Co3AgAl4 [P3m1]; r²SCAN; DOS within ~0.2 eV of EF: 0.475 states/eV per atom; spin polarization P close to the Fermi level: -36.10 %; largest local magnetic moment (spin contribution): 1.837 Bohr magnetons
Pt4ScMgGe2 [Amm2]; PBEsol; DOS within ~0.2 eV of EF: 0.311 states/eV per atom
WTiS3Se [R3m]; HISS; DOS within ~0.2 eV of EF: 0.178 states/eV per atom
In3MgFe [Pm-3m]; PBEsol (remark: not the ground state; doubtful); DOS within ~0.2 eV of EF: 0.573 states/eV per atom; C11: 161.4 GPa; C12: 11.87 GPa; C44: -2.59 GPa
LiScTaCoCu2Al3 [Pm], -0.8% biaxial strain in the (001) plane; PBEsol; DOS within ~0.2 eV of EF: 0.707 states/eV per atom; strain-induced change in total energy: 0.884 meV/atom; avg. in-plane stress (+ = tension): -1.237 GPa
HfVS3Te [P3m1]; rev-vdW-DF2; DOS within ~0.2 eV of EF: 0.439 states/eV per atom; spin polarization P close to the Fermi level: 64.60 %; largest local magnetic moment (spin contribution): 1.131 Bohr magnetons
SnNb [I4/mmm]; WC; DOS within ~0.2 eV of EF: 0.758 states/eV per atom; mean magnitude of the group velocity on the Fermi surface: 3.508 10⁵ m/s
CaZnSi [P63/mmc], -2.25% biaxial strain in the (0001) plane; PBEsol; DOS within ~0.2 eV of EF: 0.299 states/eV per atom; strain-induced change in total energy: 10.70 meV/atom; avg. in-plane stress (+ = tension): -3.658 GPa